Computed values

ZrC (Fm-3m), palladium impurity atoms dissolved, chemical potentials bounded by the elemental phases or spontaneous vacancy formation, competing compounds not considered | DFT-r2SCAN (remark: this method missed its lab check) | equilibrium activation energy Q for diffusion via C vacancies in the Zr-rich limit, measured from its lowest-energy site 3.09 eV | Q (V_C mechanism, equilibrium, C-rich, from the most stable site) 4.25 eV